First-principles data

r2SCAN run on Ba2Cu5Si2 (No. 12) finished: formation energy = -0.23 eV per atom
r2SCAN run on Ti4IrPt3Ge4 (P-43m) finished: bulk modulus = 170 GPa
r2SCAN+rVV10 run on Cd(OH)Cl (P63mc) finished: density = 4.65 g/cm³, cohesive energy = 3.26 eV/atom
r2SCAN+rVV10 run on CaInSe8Y3Zn (No. 26) finished: magnetic moment = 0.00 μB per atom
HSE06 run on Rb3Ga10Sb7 (I41md) finished: calculated band gap = 0.83 eV
r2SCAN+rVV10 run on CdIn4P4Se (No. 160) finished: bulk modulus = 67 GPa
r2SCAN run on Fe3LaSi2 (No. 194) finished: largest atomic moment = 2.76 μB, magnetisation = 0.74 T, size of the spin polarisation at Fermi level = 13 %, lead of parallel spins over the best other order = 11 meV per magnetic atom
r2SCAN run on BaS2Zn (No. 152) finished: volume = 27.1 Å³ per atom
r2SCAN run on In8Ga3N11 (Cmc21) finished: bulk modulus = 153 GPa
r2SCAN run on BFeNi (No. 5), (0 0 1)-oriented surface (remark: on the second side of (001), O next to Fe and Ni, H to B and Ni) finished: barrier to splitting adsorbed H2O in r2SCAN = 0.70 eV, transition-state energy for splitting H2O in r2SCAN = -0.02 eV
r2SCAN run on N5Sc4Zr (No. 87) finished: formation energy = -2.17 eV per atom
r2SCAN+rVV10 run on AgLiMgO4Sn (No. 14) finished: magnetic moment = 0.00 μB per atom
PBEsol run on Pt10Rh23Ta7 (No. 187) finished: formation energy = -0.45 eV per atom
r2SCAN run on Pt3Sb4Zr3 (No. 220) finished: formation energy = -0.91 eV per atom
r2SCAN run on As4Ge2Sr3 (No. 2) finished: calculated least direct gap = 0.18 eV
r2SCAN run on HgIr8W (No. 139), (0 0 1)-oriented surface finished: surface energy = 1.09 J/m²